Calculated properties

| formula | symmetry | case | method | electron effective mass [m_e] |
|---|---|---|---|---|
| Ga$_3$AlAs$_4$ | Pmm2 | -2% (100) biaxial strain | PBE | 0.05 |